First-principles data

DFT-r2SCAN gives Sr2RhPt3Sb4 in P-4m2 a shortest Pt–Sb bond length of 2.65 Å, a shortest Rh–Sb bond length of 2.67 Å and a shortest Sr–Rh bond length of 3.48 Å. DFT-r2SCAN gives monoclinic CeVOSe2 in C2/m, No. 12 a shortest V–O bond length of 2.05 Å, a shortest Ce–O bond length of 2.34 Å and a shortest V–Se bond length of 2.56 Å. DFT-r2SCAN predicts that orthorhombic KTa5O13 in Pbcm, No. 57 has a shortest Ta–O bond length of 1.87 Å and a shortest K–O bond length of 2.70 Å. DFT-r2SCAN predicts that K2Pb(OH)6 in R-3 has a shortest O–H bond length of 0.98 Å, a shortest Pb–O bond length of 2.18 Å and a shortest K–O bond length of 2.80 Å. DFT-r2SCAN gives monoclinic V2O3(SO4)2 in P21/c, No. 14 a shortest S–O bond length of 1.44 Å and a shortest V–O bond length of 1.55 Å. r²SCAN+U gives Cu3Mn3O8 spinel in P4332, No. 212 a shortest Mn–O bond length of 1.92 Å and a shortest Cu–O bond length of 1.97 Å. r²SCAN+rVV10 predicts that orthorhombic RbHgBrCl2 in Cmcm, No. 63 has a shortest Hg–Cl bond length of 2.41 Å, a shortest Hg–Br bond length of 3.10 Å and a shortest Rb–Cl bond length of 3.22 Å. r²SCAN+rVV10 predicts that hexagonal BaPtTe in P-6m2, No. 187 has a shortest Pt–Te bond length of 2.68 Å and a shortest Ba–Pt bond length of 3.53 Å. DFT-r2SCAN gives orthorhombic Sc2PdPt2Zn in Ibam, No. 72 a shortest Pt–Zn bond length of 2.62 Å, a shortest Pd–Zn bond length of 2.69 Å and a shortest Sc–Pt bond length of 2.69 Å. r²SCAN+rVV10 predicts that monoclinic Tl2SeBr6 in P21/c, No. 14 has a shortest Se–Br bond length of 2.58 Å and a shortest Tl–Br bond length of 3.39 Å. r²SCAN+rVV10 gives ZrSnSe3 in C2/m a shortest Zr–Se bond length of 2.61 Å and a shortest Sn–Se bond length of 2.71 Å. r²SCAN+rVV10 gives Rb2LaPaSe4 in P2/m a shortest Pa–Se bond length of 2.94 Å, a shortest La–Se bond length of 3.02 Å and a shortest Rb–Se bond length of 3.40 Å.